DFT results

triclinic Ca3Ag4Al7 in P-1, neutral Ag(Al) (6-fold site), 28-atom supercell, elemental reference states by r²SCAN → formation energy 0.03 eV
monoclinic ordered In0.125Al0.875N in Pm, C(N) (site 2 of 8), 1 of 16 replaced by HSE → M_tot per cell 1 μB, largest atomic spin magnetic moment 0.354 μB
rhombohedral Cu4Rh2Al9 in R3 by PET-OMat-S (machine-learned potential) → bulk modulus K 114 GPa
cubic IrRhIn2 in Fm-3m, (1 1 0) surface, 9.1 Å thick film by r²SCAN → mean nearest-neighbour (NN) spacing 2.727 angstrom, height difference between the highest and lowest nuclei in the film 7.189 angstrom, minimum nearest-neighbour distance 2.676 angstrom